DFT results

When tetragonal ordered Ga0.5Al0.5N (P-4m2) (7.5 GPa) is calculated with M05, the calculated band gap is 5.3 eV.

We ran HSE06 on Rb2HgSe2 (I4/mmm) (on the lattice of K2HgSe2) and found that its calculated band gap is 2.5 eV.

When tetragonal MgAl2Se4 (P-42m) is calculated with HSE12, the calculated band gap is 3.5 eV.

We ran HSE03 on tetragonal HfAu6Ga (P4/mmm) and found that its calculated band gap is 0.0 eV.

When monoclinic InAu2Sb (Pm) is calculated with r²SCAN+SOC, the calculated band gap is 0.0 eV.

We ran optB88-vdW on SrPtSb2 (Cmmm) and found that its calculated band gap is 0.0 eV.

When HfAuGa (F-43m) (+2% biaxial strain in the (001) plane) is calculated with PBEsol0, the calculated band gap is 1.3 eV.

We ran HSE06+D3 on trigonal Sr2CdI6 (P-31m) (3 GPa) and found that its calculated band gap is 3.1 eV.

We ran HSE06 on rhombohedral Sr2PAt (R-3m) and found that its calculated band gap is 2.4 eV.

When orthorhombic RaAu2Cl6 (Immm) is calculated with r2SCAN, the calculated band gap is 0.0 eV.

When Ga2AlP2As (I-4m2) (at 4 GPa) is calculated with WC, the calculated band gap is 1.3 eV.

When orthorhombic Ta3MoGeP3 (Amm2) is calculated with WC, the calculated band gap is 0.0 eV.

When tetragonal BaMgSi3 (I-4m2) is calculated with HSE06, the calculated band gap is 0.0 eV.

When orthorhombic ordered Sn0.5Ge0.5O2 (Cmmm) is calculated with GW (G0W0@HSE06), the calculated band gap is 3.7 eV.

We ran DD-r²SCANH on CSe (Pnma) (at 1 GPa) and found that its calculated band gap is 3.7 eV.

When cubic KSrAs (F-43m) (lattice fixed to that of KSrP) is calculated with HSE06, the calculated band gap is 1.9 eV.

When Lu2PbI2 (R-3m) (-1.5% biaxial strain in the (0001) plane) is calculated with HISS, the calculated band gap is 0.4 eV.

We ran LAK on rhombohedral Sc2PbSnO6 (R3) (under biaxial strain of +2% in the (0001) plane) and found that its calculated band gap is 2.9 eV.

We ran rVV10 on trigonal VZrPtS6 (P3m1) (lattice fixed to that of HfZrPtS6) and found that its calculated band gap is 0.0 eV.

When tetragonal Sc4Au6LiCu (I4mm) is calculated with r2SCAN, the calculated band gap is 0.0 eV.

When tetragonal ZnSnBi2 (I-42d) (uniaxially strained by +1.5% along [001], zero transverse strain) is calculated with HSE06, the calculated band gap is 0.0 eV.

We ran HSE06 on Zn2CdO3 (Immm) and found that its calculated band gap is 1.8 eV.

We ran PBEsol on triclinic MgGa2SeSTe2 (P1) and found that its calculated band gap is 1.5 eV.

We ran HSEsol on 10H-silicon carbide (P3m1) (12 GPa) and found that its calculated band gap is 2.9 eV. As measured, SiC (phase not stated) at ambient pressure has a band gap of 3.0 eV (indirect).